Computed values

We ran HSE on GaAlCo$_2$Ir$_2$FeHf (space group Pm, monoclinic) (2 + 2 superlattice) and found that its calculated E$_g$ is 0.00 eV.